Calculated properties

With PET-MAD-S 1.6 (machine-learned potential), we obtain for fluorite-type Al2Cu (space group Fm-3m) (-0.5% biaxial strain in the (111) plane) an E_strained − E_unstrained of 0.582 meV atom⁻¹ and a half-trace of the in-plane stress tensor (compression negative) of -1.167 GPa.
With PET-OMat-S (machine-learned potential), we obtain for monoclinic CoAu2Cu (space group C2/m, #12) (+6.75% shear strain between [100] and [010]) an E_strained − E_unstrained of 8.164 meV atom⁻¹ and a shearing stress of 2.598 GPa.
With RPBE, we obtain for tetragonal GaSb (space group I-4m2, #119) (-2.25% uniaxial strain along [110], other dimensions held) (remark: doubtful) an E_strained − E_unstrained of 4.012 meV atom⁻¹.
Calculations on monoclinic AlGa3O6 (space group Cm, #8) (+1% biaxial strain in the (010) plane) with GFN1-xTB (tight binding) yield an E_strained − E_unstrained of 1.682 meV atom⁻¹ and a half-trace of the in-plane stress tensor (compression negative) of 2.406 GPa.
With PET-OMat-S (machine-learned potential), we obtain for rhombohedral SrTi2B2O7 (space group R32, #155) (-1.5% uniaxial strain along [11-20]) an E_strained − E_unstrained of 0.751 meV atom⁻¹ and a σ_uniaxial (tensile > 0) of -0.946 GPa.
With r²SCAN, we obtain for hexagonal-diamond Ge (space group P63/mmc, #194) (+3% uniaxial strain along [11-20]) an E_strained − E_unstrained of 8.815 meV atom⁻¹ and a σ_uniaxial (tensile > 0) of 3.864 GPa.
With PBE+D3(BJ), we obtain for monoclinic HfSn3S7Se (space group Pm, #6) (-1% uniaxial strain along [100]) an E_strained − E_unstrained of 0.774 meV atom⁻¹ and a σ_uniaxial (tensile > 0) of -1.054 GPa.
Calculations on rhombohedral SnSi4 (space group R3m, #160) (+0.75% biaxial strain in the (0001) plane) with r²SCAN yield an E_strained − E_unstrained of 1.472 meV atom⁻¹ and a half-trace of the in-plane stress tensor (compression negative) of 1.361 GPa.